DFT results

a learned potential run on NaW2SbO8 [P1], pair: Na Sb finished: height of the lowest other order in the smallest cells, or in any if it lies clearly below the crystal, by a learned potential, in cells that it relaxed and DFT didn't = -6 meV per atom